| Formula | Functional | Result |
|---|---|---|
| SiHMe(NMe2)2, 150 °C | Our DFT code (PBE-D3) | energy change for the reaction on oxide -0.68 eV; log10 of the fractional coverage θ on the less reactive surface -6.77 |
| methylboron dichloride (100 °C) | Our DFT code (PBE-D3) | energy change for the reaction on oxide -0.52 eV; log₁₀ S (selectivity for oxide) -3.16; log₁₀(exposure to coat the hole/(Pa·s)) 1.62 |
| GeF(OEt)3, 200 °C | Our DFT code (PBE-D3) | energy change for the reaction on oxide -0.12 eV; log₁₀ S (selectivity for oxide) 0.61; log₁₀(exposure to coat the hole/(Pa·s)) 4.47; log10 of the fractional coverage θ on the less reactive surface -0.28 |
| SiH3N(CH3)2 at a temperature of 100 °C | PySCF (B3LYP, small basis) | energy change for the reaction on oxide -0.55 eV; log10 of the fractional coverage θ on the less reactive surface -9.41 |
| tris(dimethylamino)methylsilane at 260 °C | PySCF (B3LYP, small basis) | energy change for the reaction on oxide -0.75 eV; log₁₀ S (selectivity for oxide) 9.55; log10 of the fractional coverage θ on the less reactive surface -9.07 |
| TMSDMA at 380 °C | PySCF (B3LYP, small basis) | energy change for the reaction on oxide -0.76 eV; log₁₀ S (selectivity for oxide) 7.67; log10 of the fractional coverage θ on the less reactive surface -7.18 |
| Ge(OMe)4, 200 °C | Our DFT code (PBE-D3) | energy change for the reaction on oxide -0.19 eV; log₁₀ S (selectivity for oxide) 0.23; log₁₀(exposure to coat the hole/(Pa·s)) 5.93; log10 of the fractional coverage θ on the less reactive surface -0.08 |
| (Me2N)2SiH2 (T = 150 °C) | Our DFT code (PBE-D3) | energy change for the reaction on oxide -0.59 eV; log₁₀ S (selectivity for oxide) 6.14; log10 of the fractional coverage θ on the less reactive surface -5.65 |
| B(iPr)Cl2, 100 °C | Our DFT code (PBE-D3) | energy change for the reaction on oxide -0.51 eV; log₁₀ S (selectivity for oxide) -4.45; log₁₀(exposure to coat the hole/(Pa·s)) 1.30; log10 of the fractional coverage θ on the less reactive surface -2.14 |
| SiH$_2$(N$_1$CCCC$_1$)$_2$ at 100 °C | Our DFT code (PBE-D3) | energy change for the reaction on oxide -0.58 eV; log₁₀ S (selectivity for oxide) 6.69; log₁₀(exposure to coat the hole/(Pa·s)) 3.47; log10 of the fractional coverage θ on the less reactive surface -6.21 |
| BMe2(SC(C)(C)C), 150 °C | B3LYP-D3(BJ) | energy change for the reaction on oxide -0.66 eV |
| dimethylboron chloride (300 °C) | B3LYP-D3(BJ) | energy change for the reaction on oxide -0.49 eV |